Crystal, System, Method, Remark, "Core-level C 1s binding-energy shift (relative to C bonded to 2 H and 2 C in gaseous hexyne, after adding the adsorbate-free surface's work function) [eV]", "Initial-state part of the C 1s shift (relative to C bonded to 2 H and 2 C in gaseous hexyne, after adding the adsorbate-free surface's work function) [eV]", "Final-state (screening) part of the C 1s shift (relative to C bonded to 2 H and 2 C in gaseous hexyne, after adding the adsorbate-free surface's work function) [eV]"
"Ru(0001), with a quarter layer of O in hcp hollows (2×2)", "C atom (bonded to 2 H and 2 C; one of 2 alike) of intact adsorbed 3-hexyne, coverage 0.99 per nm²", r2SCAN ΔSCF on r2SCAN+rVV10 geometries, not checked against measurements, -1.44, 0.89, -2.33